First-principles data

ordered In<sub>0.25</sub>Al<sub>0.75</sub>Sb (space group I-42m, tetragonal), -1% (100) biaxial strain by PBEsol (remark: without LO-TO splitting) → maximum zone-center phonon frequency (no LO-TO splitting) 325 cm⁻¹
CsMgAgS<sub>2</sub> (space group Cmme, orthorhombic), +3% equibiaxial strain in (010), other strain components zero by HSE06 (remark: without LO-TO splitting) → maximum zone-center phonon frequency (no LO-TO splitting) 364 cm⁻¹
HfZrCr<sub>2</sub>Mo<sub>2</sub> (space group Imm2, orthorhombic) by HSE06 → bulk elastic modulus 205 GPa
InAl<sub>2</sub>S<sub>3</sub> (space group C2/m, monoclinic) by rVV10 → atomic volume 24.1 A^3/atom
ScAgGa (space group P-6m2, hexagonal) by PET-OMat-S (machine-learned potential) → heat of formation -0.45 eV per atom
K4Cu4SeS3 (space group Imm2) by PBEsol → heat of formation -0.70 eV per atom
MnRuPtAl (space group F-43m, cubic) by RPA@PBEsol (remark: doubtful: it includes the strain energy of another functional's geometry) → heat of formation -0.63 eV per atom
CsAgH<sub>4</sub>N<sub>2</sub> (space group Pm, monoclinic) by PBEsol → mean Ag-site bond distance (CN = 5) 2.367 angstrom
PtNiAl<sub>2</sub> (space group Cm, monoclinic) by PBEsol → bulk elastic modulus 176 GPa
PbSi5C6 (space group P31m) by mBEEF → hole effective mass (harmonic mean over directions) 0.627 mₑ
Bi<sub>4</sub>Sb<sub>2</sub>S<sub>3</sub> (space group P-3m1, trigonal) by HSE06+D3 → calculated VBM–CBM gap 0.75 eV
Li3ErBi2 (space group P-3m1) by PBEsol → density of states within about 0.2 eV of the Fermi energy 1.333 states/eV per atom, spin polarisation of the electronic states near the Fermi level -86.34 %, largest atomic spin magnetic moment 2.540 μ_B